DFT results

* SrMnTeO6 (P312): DFT (r2SCAN) (remark: without LO-TO splitting) highest Γ-point phonon frequency 700 cm⁻¹
* Ca2IrO4 (I4/mmm, No. 139): DFT-PBEsol (remark: without LO-TO splitting) highest Γ-point phonon frequency 776 cm⁻¹
* Bi2YS4Cl (C2/m, No. 12): PET-OMAD-S (machine-learned potential) (remark: without LO-TO splitting) highest Γ-point phonon frequency 302 cm⁻¹
* MnPt2 (I41/amd, No. 141): MACE-MPA-0 (machine-learned potential) (remark: without LO-TO splitting) highest Γ-point phonon frequency 215 cm⁻¹